CrAu3 (Pm-3m) (-1% biaxial strain in the (001) plane) was studied in LDA, where its calculated energy gap equals 0.00 eV.
Within HSE06, CaSe2O5 (C2/c) is found to have a calculated energy gap of 4.74 eV.
Within HSE06, PbGeSi$_4$N$_8$ (I-4, No. 82) (+3% shear strain between [100] and [001]) is found to have a calculated energy gap of 3.31 eV.
Within HISS, intermetallic Ca$_3$MgZn$_3$ (Imm2, No. 44) is found to have a calculated energy gap of 0.00 eV.
iron silicide (Fe$_6$Si) (R-3m, No. 166) (at 5 GPa) was studied in r²SCAN, where its calculated energy gap equals 0.00 eV.
Experimentally, YSi2 (phase not stated) has a band gap of 0 eV (metallic, no gap). ThSi2-type YSi2 (I41/amd) was studied in r2SCAN+D3(BJ), where its calculated energy gap equals 0.00 eV.
Within HSE06, lead tin zinc telluride (Pb$_3$SnZnTe$_5$) (R3m, No. 160) (remark: doubtful: so small a gap may close between the k-points) is found to have a calculated energy gap of 0.08 eV.
intermetallic NiAu$_4$Cu$_3$ (Pmmm, No. 47) was studied in HISS (remark: doubtful: it relaxed to a cell whose proportions differ from the given one's by over 8%), where its calculated energy gap equals 0.00 eV.
intermetallic Pd$_2$In$_3$ (P-3m1, No. 164) (+2.4% biaxial strain in the (0001) plane) was studied in HSE06, where its calculated energy gap equals 0.00 eV.
RbKCl$_2$F$_{12}$ (R-3, No. 148) (+2% biaxial strain in the (11-20) plane) was studied in MS-PBEl, where its calculated energy gap equals 3.59 eV.
Within LDA+U, FeWO$_4$Cl (Pmmn, No. 59) (spins up-up-down-down) is found to have a calculated energy gap of 2.06 eV.
Ga$_2$Al$_2$BAs$_5$ (R3m, No. 160) (-3.6% uniaxial strain along [0001], other dimensions held) was studied in HSE06, where its calculated energy gap equals 0.94 eV.